Relaxed structures from a DFT study of N on O's site near the interface of amorphous HfO2 on amorphous InGaZn4O7

They can include metastable forms and reference structures, such as a clean host or a free molecule. Learned potentials proposed many of the starting structures, and made any amorphous part.

A periodic cell (Ga22Hf80In22NO313Zn88, charge +1), relaxed in HSE06:
526
Lattice="11 11 0 -11 11 0 0 0 26.5684" pbc="T T T"
O -3.85 11.619 0.034
O -6.642 8.609 0.093
O 4.398 8.568 0.119
In 2.493 13.645 0.513
O 2.937 6.457 0.631
O -0.033 7.079 0.554
O 2.936 17.464 0.63
O -0.076 18.071 0.568
In 1.476 2.475 0.833
O -1.231 9.462 0.786
O 6.785 8.938 0.896
O -4.245 8.969 0.899
Zn 0.217 10.863 0.914
O -1.322 20.48 0.9
Zn 0.121 21.774 1.042
Zn -3.661 7.079 1.107
Zn -3.652 18.053 1.112
Zn -5.374 12.703 1.209
O -4.843 5.514 1.306
Zn 5.913 12.71 1.332
O 1.5 15.317 1.276
O -4.863 16.496 1.349
O 1.31 4.434 1.446
Zn -8.161 8.344 1.422
Zn 2.831 8.326 1.409
O 1.877 9.935 1.37
O -9.202 9.913 1.515
In -2.94 10.423 1.541
O -5.973 10.897 1.518
O 5.166 10.911 1.529
In 7.96 10.492 1.593
O -0.113 1.564 2.034
Zn 4.401 6.057 1.951
Zn 4.43 17.053 1.959
Zn -0.803 7.939 2.174
Zn 3.326 10.946 2.155
Zn -7.778 11.001 2.229
N -0.384 12.243 2.181
Zn -0.851 18.915 2.191
O 7.838 12.393 2.344
O 2.719 12.809 2.37
Zn 5.546 9.084 2.518
Zn -5.478 9.156 2.514
O -8.338 12.866 2.451
O 5.409 14.159 2.475
O -2.103 4.094 2.689
Zn -4.084 4.312 2.681
O -1.721 11.661 2.748
O -5.388 13.913 2.663
O -2.142 15.127 2.673
Zn -4.134 15.336 2.729
Ga -1.679 2.337 2.785
O -2.565 7.259 2.76
O -2.578 18.205 2.778
O -6.78 7.805 2.869
O 4.192 7.795 2.874
Ga -1.381 13.594 3.044
Zn 1.504 16.069 3.054
Zn 1.502 5.125 3.192
O -3.95 10.052 3.518
Zn 1.112 12.654 3.543
O 3.525 5.351 3.587
O 7.032 9.913 3.574
O 3.473 16.374 3.563
O 0.156 17.409 3.634
Zn 1.01 1.855 3.723
O 0.145 6.454 3.663
In -7.186 14.166 3.701
In 3.785 14.19 3.714
O -0.739 9.116 3.92
O -0.731 20.107 3.935
O 3.967 10.585 4.021
In -1.958 5.706 4.1
O -7.051 10.592 4.057
In -1.987 16.732 4.161
O 1.729 14.438 4.305
O 1.78 3.511 4.426
Zn -2.765 8.715 4.416
Zn -5.267 11.226 4.436
Zn 5.777 11.219 4.368
O -1.007 1.859 4.514
Zn 8.232 8.729 4.52
O -3.922 4.876 4.587
Ga 3.603 6.998 4.628
O 2.19 8.331 4.586
Zn -0.985 11.011 4.581
O -3.921 15.861 4.63
Ga 3.593 17.989 4.618
O 2.191 19.331 4.575
Zn 10.189 10.912 4.723
Ga 0.404 7.921 4.766
O -0.973 13.061 4.758
Ga 0.426 18.868 4.756
O 5.052 13.09 5.01
O -9.734 11.285 5.101
O 1.283 11.29 5.054
O -5.994 13.093 5.102
Ga -8.286 9.998 5.205
Ga 2.721 10.014 5.176
Zn 6.41 14.367 5.515
O -2.723 7.199 5.641
Zn -4.63 14.369 5.562
O -5.955 7.384 5.681
O 5.06 7.388 5.679
O -2.732 18.194 5.691
O -0.954 4.958 5.842
Zn 1.071 15.643 5.796
Zn 1.056 4.682 5.877
O -0.945 16.008 5.878
Zn -1.414 3.06 6.096
Zn -4.474 6.154 6.053
O -2.13 10.434 6.054
O 8.886 10.379 6.072
Zn -4.483 17.148 6.111
O 2.417 6.087 6.217
O 2.412 17.058 6.161
Zn -1.436 14.151 6.299
O -5.007 10.838 6.405
O 6.006 10.861 6.362
O 0.093 7.926 6.574
Ga 1.15 12.379 6.57
O 0.112 18.919 6.568
Ga 1.187 1.344 6.65
Zn 5.351 8.986 6.738
Zn 4.662 12.326 6.744
O 7.791 13.411 6.721
Zn -5.69 8.941 6.822
Zn -6.332 12.298 6.816
O -3.251 13.443 6.823
O 0.492 3.002 6.913
O -7.734 9.463 6.913
O 3.299 9.484 6.882
Ga -3.324 11.506 6.948
Ga 7.69 11.503 6.917
O 0.55 14.061 6.948
O -5.629 15.54 6.928
O 5.366 15.511 6.88
In -1.538 6.578 7.303
Zn -0.815 9.597 7.303
O 2.832 12.123 7.337
In -1.525 17.582 7.342
Zn -0.793 20.565 7.34
O -8.156 12.089 7.402
Zn 3.7 5.309 7.498
Zn 1.995 7.695 7.535
Zn 3.715 16.327 7.458
Zn 2.013 18.682 7.538
O 0.069 0.321 7.698
O 0.066 11.358 7.663
O -3.369 5.546 7.973
O -3.348 16.529 8.012
O 6.329 8.348 8.348
O -4.726 8.341 8.417
Ga 2.668 10.496 8.443
In 6.564 14.699 8.439
Ga -8.332 10.456 8.507
O -5.776 13.032 8.54
O 5.225 13.05 8.483
In -4.424 14.666 8.464
Zn 0.641 3.902 8.709
O -0.32 5.586 8.71
O -1.623 8.433 8.709
O 7.688 11.267 8.727
Zn 0.686 14.935 8.73
O -1.632 19.41 8.718
O 3.47 6.916 8.842
O 1.44 9.15 8.802
O -3.312 11.259 8.752
O -0.305 16.605 8.753
O 3.48 17.897 8.758
O 2.612 4.166 8.9
O 2.64 15.182 8.925
O 1.429 20.115 8.85
Zn -7.687 13.372 9.235
Zn 3.319 13.377 9.198
Ga 0.246 0.935 9.436
Ga 0.254 11.962 9.399
Zn 4.625 8.371 9.457
In -4.241 6.515 9.593
O -6.814 10.249 9.643
O 4.189 10.275 9.582
Zn -5.253 11.528 9.631
Zn 5.744 11.556 9.579
In -4.249 17.47 9.621
Zn -6.428 8.316 9.667
O -0.306 2.606 9.809
In -3.293 9.363 9.816
In 7.672 9.363 9.79
O -8.954 11.805 9.826
O 2.057 11.819 9.794
O -0.297 13.631 9.8
O -5.646 15.919 10.045
O 5.376 15.958 10.053
In -0.082 8.975 10.243
In -0.129 19.95 10.249
In 3.302 5.537 10.449
Ga -0.7 5.951 10.445
O -0.866 10.932 10.377
O 10.104 10.896 10.371
Zn -2.719 12.365 10.436
Zn 8.255 12.366 10.422
O -3.622 14.136 10.427
O 7.356 14.138 10.396
In 3.325 16.57 10.429
Ga -0.719 16.936 10.481
O -2.545 6.139 10.849
O 6.061 8.004 10.845
O -4.763 8.059 10.923
O -2.563 17.123 10.896
O 0.55 7.165 11.008
O 4.062 13.139 11.045
O -4.066 11.021 11.106
O 6.89 11.011 11.071
O -6.932 13.118 11.066
O 0.473 18.183 11.094
Zn -5.426 14.367 11.377
Zn 5.564 14.387 11.374
O -1.998 8.897 11.475
In 3.344 11.02 11.522
O -2.09 19.894 11.47
Zn -2.56 4.294 11.601
O -7.257 7.348 11.575
In -7.659 11.032 11.56
O -0.559 4.584 11.695
Zn -2.549 15.275 11.65
O -0.53 15.576 11.726
Zn -0.231 2.649 11.766
Zn -0.229 13.633 11.754
O 1.613 9.859 11.927
O 3.705 6.952 12.043
O -9.407 9.925 11.98
O 2.316 4.633 12.081
Zn 2.042 7.996 12.136
Zn 2.025 19.059 12.107
Zn -1.533 10.643 12.246
Zn 9.447 10.637 12.235
O 2.43 15.744 12.156
O -1.901 12.622 12.314
O 9.083 12.614 12.278
Zn -8.255 13.705 12.424
Zn 2.755 13.732 12.394
Zn -2.721 7.42 12.496
Zn -2.682 18.407 12.547
Ga -5.819 8.039 12.573
Ga 5.168 7.966 12.563
O -6.241 9.837 12.63
O 4.721 9.755 12.566
Zn 6.376 10.801 12.929
O 1.013 1.89 12.996
Zn -4.569 10.832 12.962
O 1.042 12.872 12.959
Zn 0.579 5.454 13.059
Zn 0.594 16.492 13.08
O -5.843 15.035 13.18
O 5.15 15.019 13.203
O -4.475 7.047 13.407
O 6.553 7.047 13.407
O -2.814 4.113 13.525
O 3.755 11.949 13.454
O -7.299 12.001 13.486
Zn 3.496 5.13 13.626
O -2.798 15.123 13.574
O 1.381 7.142 13.742
Zn -9.947 10.91 13.719
Zn 1.062 10.875 13.682
O 1.47 18.168 13.726
O 6.548 12.623 13.794
O -4.443 12.65 13.811
Ga 8.27 13.286 13.843
Zn 3.49 15.993 13.827
Zn -4.493 5.115 13.943
O -1.485 6.688 13.86
O -0.79 9.995 13.905
Ga -2.711 13.293 13.882
O -1.421 17.683 13.878
O -0.79 20.987 13.875
Zn -4.495 16.109 13.975
Zn -0.275 8.124 14.323
O -3.804 9.604 14.299
O 7.171 9.607 14.283
Zn -0.219 19.142 14.305
O 2.96 3.25 14.427
O 2.942 14.16 14.412
O -0.063 4.294 14.627
O -6.494 8.172 14.64
Zn -6.92 10.308 14.603
Zn 4.083 10.265 14.586
O -0.055 15.297 14.637
O 4.526 8.21 14.702
Hf 4.816 13.222 14.703
Hf -6.187 13.269 14.689
O 2.192 9.74 14.879
O -8.794 9.769 14.932
Hf 1.142 2.725 14.997
Hf 1.105 13.683 14.986
O 9.299 12.535 15.166
O -1.684 12.557 15.213
Hf -1.735 5.271 15.306
Hf -1.713 16.277 15.344
O 3.107 5.781 15.44
Hf 2.57 7.727 15.381
Hf -2.236 10.326 15.417
Hf 8.751 10.337 15.374
Hf 2.591 18.738 15.407
Hf -4.471 7.862 15.511
Hf 6.515 7.865 15.511
O 3.052 16.767 15.543
O -3.748 5.903 15.595
O -10.032 11.894 15.628
O 0.957 11.85 15.596
O -3.725 16.921 15.611
O -6.22 11.718 16.027
O 4.779 11.679 16.024
O 0.641 7.941 16.136
O -2.534 8.352 16.141
O -5.883 14.796 16.051
O 5.051 14.774 16.073
O 0.646 18.94 16.121
O -2.523 19.361 16.108
O -2.823 3.77 16.203
O -2.807 14.79 16.251
O -3.448 11.467 16.586
O 7.552 11.459 16.565
O -0.737 21.005 16.62
O -0.743 9.976 16.674
O 1.838 3.333 16.827
O 1.812 14.307 16.797
Hf 1.315 10.247 16.852
Hf -9.683 10.283 16.874
O -5.601 6.581 17.015
O 5.379 6.556 17.015
O -5.151 9.123 16.974
O 5.879 9.093 17.012
Hf 3.388 4.655 17.12
O -1.209 6.014 17.083
O -1.178 17.031 17.136
O -8.086 8.739 17.195
O 2.914 8.751 17.151
Hf -2.273 13.096 17.244
Hf 8.747 13.087 17.191
Hf 3.36 15.631 17.224
Hf -4.407 4.722 17.36
Hf -4.406 15.731 17.38
Hf -0.897 19.041 17.442
Hf -0.872 7.993 17.495
Hf -5.157 11.082 17.672
Hf 5.851 11.059 17.671
O -0.755 3.506 18.038
O -9.058 11.693 18.102
O 1.942 11.668 18.063
O -0.764 14.505 18.082
Hf -6.498 7.927 18.184
Hf 4.47 7.924 18.166
O -0.868 1.026 18.304
O 2.962 6.227 18.339
O -0.868 12.018 18.298
O 7.242 13.837 18.296
O -3.749 13.884 18.364
O 3.022 17.239 18.45
Hf 0.899 2.298 18.511
Hf 0.906 13.273 18.472
O -6.126 15.261 18.503
O 4.908 15.276 18.535
O 0.43 9.296 18.637
O 0.368 20.34 18.625
O -3.312 5.817 18.738
O -3.311 16.835 18.767
O -2.225 19.641 18.925
O -2.209 8.659 18.97
O -6.255 9.878 18.976
O 4.707 9.874 18.963
O 7.47 11.234 19.026
O -3.529 11.295 19.055
O 2.295 3.786 19.236
Hf -1.433 5.099 19.167
O 0.188 6.715 19.24
O -5.915 12.485 19.225
O 5.11 12.474 19.216
O 2.333 14.792 19.167
Hf -1.428 16.106 19.201
O 0.301 17.793 19.363
Hf -1.677 10.626 19.599
Hf 9.338 10.595 19.572
O 5.609 7.402 19.821
O -5.376 7.432 19.869
Hf 1.804 5.662 20.071
Hf -6.832 14.219 20.082
Hf 4.191 14.226 20.116
Hf 1.837 16.619 20.162
Hf -3.337 7.667 20.313
Hf 7.197 12.97 20.266
Hf -3.35 18.633 20.255
O -2.361 3.595 20.357
Hf 1.088 8.833 20.419
O 0.61 12.942 20.447
Hf -3.799 12.995 20.351
O -2.344 14.635 20.445
Hf 1.05 19.721 20.382
O 0.602 1.966 20.511
O -8.595 10.245 20.618
O 2.397 10.342 20.611
Hf -6.639 10.959 20.575
Hf 4.362 10.965 20.562
O -0.083 4.643 20.744
O 2.697 7.556 20.654
O -0.058 15.631 20.744
O 2.675 18.486 20.832
O -2.02 12.149 20.889
O 8.949 12.098 20.855
O -2.026 17.376 20.943
O -2.068 6.35 20.981
O -0.153 10.354 21.048
O -0.142 21.292 21.038
O -5.12 14.421 21.112
O 5.924 14.397 21.104
O 3.546 4.987 21.181
O -7.694 12.639 21.167
O 3.341 12.673 21.154
O -2.67 9.541 21.329
O 8.34 9.484 21.291
O 3.451 15.799 21.32
O 6.165 11.506 21.434
O -4.854 11.526 21.474
Hf -1.012 2.718 21.559
Hf -0.914 13.75 21.554
Hf -6.298 7.382 21.728
Hf 4.676 7.354 21.656
Hf -9.45 11.687 21.821
O -6.245 9.438 21.902
O 4.737 9.413 21.872
Hf 1.566 11.773 21.853
O -0.059 7.95 22.035
O 6.712 7.92 22.131
O -0.04 18.898 22.054
O -4.266 7.967 22.188
O 1.375 5.901 22.307
O 1.346 16.781 22.405
Hf -0.786 5.863 22.47
Hf -0.847 16.885 22.511
Hf 6.657 9.981 22.641
O -5.234 5.881 22.653
O 5.684 5.868 22.674
Hf -4.351 10.012 22.707
O 7.875 13.543 22.73
O 1.421 13.942 22.731
O -3.258 13.472 22.765
O -0.182 1.134 22.947
Hf -1.07 9.888 22.895
Hf -1.068 20.798 22.87
O 1.729 3.213 22.953
O -9.544 9.681 23.032
O 1.5 9.703 22.983
O -0.192 12.031 23.038
Hf 6.499 15.049 22.972
Hf -4.512 15.052 22.983
Hf 2.93 4.657 23.118
O -0.702 3.915 23.192
O -0.828 14.913 23.228
Hf 2.688 15.347 23.224
O 3.545 7.264 23.344
O -7.377 7.439 23.423
Hf 1.521 7.681 23.426
O -2.789 16.468 23.442
Hf 1.579 18.619 23.429
O -2.745 5.417 23.548
O 4.564 14.42 23.509
O 8.304 10.818 23.583
O 2.646 11.803 23.641
O -6.414 14.447 23.609
O -2.721 10.856 23.67
O -2.128 8.252 23.8
O -8.65 11.92 23.752
O -2.144 19.196 23.765
Hf -3.874 7.078 24.13
Hf -3.919 18.067 24.094
O 5.777 11.587 24.176
O -5.268 11.614 24.362
Hf 0.499 2.472 24.475
O -0.016 6.716 24.469
O -4.88 8.917 24.527
O 6.092 8.902 24.473
O -0.052 17.72 24.481
Hf 7.782 12.48 24.604
Hf 4.177 12.725 24.602
Hf 0.327 13.466 24.563
Hf -3.313 12.52 24.667
O 2.452 5.649 24.846
O -0.199 9.715 24.811
Hf -7.027 12.85 24.805
O 2.422 16.712 24.783
O -0.31 20.701 24.818
Zn -1.905 4.131 24.891
Hf -9.228 10.385 24.997
Hf 1.875 10.423 24.954
O 6.95 14.431 25.001
O -3.878 14.58 25.019
Zn -1.973 15.207 24.955
O -1.494 2.14 25.15
O 2.353 14.085 25.052
O 2.176 8.428 25.227
O -5.408 6.113 25.266
O 5.586 6.131 25.268
O -1.538 13.062 25.252
O 2.066 19.374 25.28
Hf 3.875 7.133 25.446
O 2.315 2.882 25.545
Hf -7.106 7.14 25.455
O -0.054 4.112 25.723
Hf -1.122 8.091 25.657
O -7.384 11.002 25.743
O -0.126 15.193 25.685
Hf -1.16 19.067 25.652
O 3.713 11.013 25.758
O -2.798 7.009 25.931
O -2.823 17.962 25.907
O 0.787 0.864 26.048
O 1.048 12.032 26.009
Hf 5.561 10.114 26.081
Hf -5.488 10.169 26.086
Zn -5.168 15.418 26.262
Zn 5.786 15.375 26.273
Hf 1.062 16.64 26.344
Hf 1.077 5.603 26.389
O 7.154 11.508 26.378
O -6.126 13.723 26.357
O 4.6 13.65 26.432
